* orthorhombic ThMoSn2 in Pnma, (011) slab: r2SCAN+rVV10 surface energy γ 1.14 J/m2
* triclinic Bi7Ta3O18 in P1, (10-1) slab: r²SCAN surface energy γ 0.66 J/m2
* triclinic AgGa7Si8O28 in P1, (010) slab: r²SCAN (remark: may be polar) surface energy γ 1.05 J/m2
* tetragonal Nb5GaSn2 in I4/mcm, (211) slab: r2SCAN+rVV10 surface energy γ 2.32 J/m2
* WC-type ZrSe in P-6m2, (10-11) surface: GGA-PBEsol surface energy γ 1.51 J/m2
* orthorhombic Y3Ni2Al9 in Immm, (010) slab, no spin: r²SCAN surface energy γ 1.43 J/m2
* tetragonal Zr8N5 in P-4m2, (101) slab: r2SCAN+rVV10 surface energy γ 2.47 J/m2
* orthorhombic CsCuSe4 in P2_12_12_1, (012) slab: r2SCAN+rVV10 (remark: may be polar) surface energy γ 0.32 J/m2